{"compound": "nickel palladium aluminum arsenide Ni₄PdAlAs", "space_group": "P4/mmm", "method": "r2SCAN", "electrons per atom (filled shells, Ni 3d)": 8.9, "band centre from the Fermi level (filled shells, Ni 3d) [eV]": -1.95, "electrons per atom (filled shells, Pd 4d)": 9.3, "band centre from the Fermi level (filled shells, Pd 4d) [eV]": -3.94, "electrons per atom (filled shells, Al 3p)": 2.3, "band centre from the Fermi level (filled shells, Al 3p) [eV]": -4.18}
{"compound": "strontium rhodium germanide SrRh₃Ge₂", "space_group": "Imma", "method": "r2SCAN", "electrons per atom (filled shells, Rh 4d)": 8.5, "band centre from the Fermi level (filled shells, Rh 4d) [eV]": -2.39, "electrons per atom (filled shells, Ge 4s)": 1.4, "band centre from the Fermi level (filled shells, Ge 4s) [eV]": -9.38, "electrons per atom (filled shells, Ge 4p)": 2.8, "band centre from the Fermi level (filled shells, Ge 4p) [eV]": -3.73}
{"compound": "Gd₁₁Ni₄In₉ intermetallic", "space_group": "Cmmm", "method": "r2SCAN", "electrons per atom (filled shells, In 5s)": 1.1, "band centre from the Fermi level (filled shells, In 5s) [eV]": -5.74, "electrons per atom (filled shells, In 5p)": 2.2, "band centre from the Fermi level (filled shells, In 5p) [eV]": -2.04}
{"compound": "Hf3Zr2Ga3", "space_group": "P63/mcm", "method": "r2SCAN", "electrons per atom (filled shells, Hf 5d)": 2.9, "band centre from the Fermi level (filled shells, Hf 5d) [eV]": -1.46, "electrons per atom (filled shells, Zr 4d)": 3.1, "band centre from the Fermi level (filled shells, Zr 4d) [eV]": -1.68, "electrons per atom (filled shells, Ga 4s)": 1.1, "band centre from the Fermi level (filled shells, Ga 4s) [eV]": -6.46}